Simulation summary

At the r2SCAN molecular dynamics level, the recoil ejection of ZnF from the surface of wz-ZnO(10-10) surface, modified from bare by replacing O with 2 F (0.7 nm⁻²) (kick along the outward normal to the group ZnF as a whole with ligands that it shared with its neighbours, which has 2 Zn-O, 1 Zn-F and 1 F-Zn bonds to the surface and whose Zn lies 1.36 Å below the highest atom, 1.34 nm² cell at 0 K, one trajectory after a recoil of 8.314 eV) shows a greatest force pulling the ZnF back of 3.76 eV/Å, a rise of the ZnF at the greatest force of 0.840 Å, an angle of its flight from the normal (as the ZnF comes clear) of 14 degrees, a kinetic energy of its lateral motion (as the ZnF comes clear) of 0.04 eV, a kinetic energy of its rotation and vibration (as the ZnF comes clear) of 0.29 eV and a kinetic energy of the slab (as the ZnF comes clear) of 1.30 eV.